## W2Ru3Al3 (P-6m2, no. 187)
PET-OMat-S (machine-learned potential) results
bulk modulus B_0: 220 GPa

## IrNiCu (P3m1)
GGA-PBEsol results
bulk modulus B_0: 248 GPa

## GaAl2As2Sb (I-4m2)
PET-OMat-S (machine-learned potential) results
bulk modulus B_0: 57 GPa

## Rb4Au4SeS3 (Imm2)
PET-OMAD-S (machine-learned potential) results
bulk modulus B_0: 15 GPa